First-principles data

Within DFT-HSE06, ordered Zr0.5Ti0.5FeH [C2/m, #12] (remark: doubtful: a missing or small moment may come from starting with too little spin, or none) is found to have a formation energy of 0.09 eV/atom.
Within PET-OMAD-S (machine-learned potential), ordered HgSi0.25Ge0.75S [Cm, #8] is found to have a formation energy of -0.16 eV/atom.
Bi4Sb2Se9 [C2/m, #12] was studied in N12 (remark: doubtful: it includes the strain energy of another functional's geometry), where its formation energy equals -0.33 eV/atom.
ordered Si2.5Ge0.5C2 [Imm2, #44] was studied in MS2 (remark: doubtful: it includes the strain energy of another functional's geometry), where its formation energy equals 0.03 eV/atom.
Within DFT-HSE06, Cu2Ti [Cmcm, #63] (remark: doubtful: it includes the strain energy of another functional's geometry) is found to have a formation energy of -0.05 eV/atom.
TiZrHfTe3Se3 [Cm, #8] was studied in optPBE-vdW (remark: doubtful: it includes the strain energy of another functional's geometry), where its formation energy equals -1.05 eV/atom.
AlRh4Y2Ge3 [P-4m2, #115] was studied in DFT-r2SCAN, where its formation energy equals -0.96 eV/atom.
Within OFR2, Na6TeSeH2 [Fm-3m, #225] is found to have a formation energy of -0.73 eV/atom.
Cu6Ag2Rh3Ni [I4mm, #107] was studied in DFT-HSE06 (remark: doubtful: it includes the strain energy of another functional's geometry), where its formation energy equals 0.07 eV/atom.
ordered W0.5Mo0.5SSe [P2/m, #10] was studied in r2SCAN+D3(BJ), where its formation energy equals -0.85 eV/atom.
Within r2SCAN+D3(BJ), a two-dimensional crystal of Mo4NbSSe9 [Cm, #8] (1 monolayer) is found to have a formation energy of -0.73 eV/atom.
Al2Zn2Pd3 [R-3m, #166] was studied in r2SCAN-L (remark: doubtful: it includes the strain energy of another functional's geometry), where its formation energy equals -0.60 eV/atom.
SnCr2Nb6 [Imm2, #44] was studied in DFT-PBEsol, where its formation energy equals 0.03 eV/atom.
Within r2SCAN+D3(BJ), Zr2HfSSe3Te2 [Cm, #8] is found to have a formation energy of -1.44 eV/atom.
PdNbSi [P-62m, #189] was studied in PET-OMat-S (machine-learned potential), where its formation energy equals -0.64 eV/atom.
Within r2SCAN+D3(BJ), Nb3WSe8 [Cm] is found to have a formation energy of -0.89 eV/atom.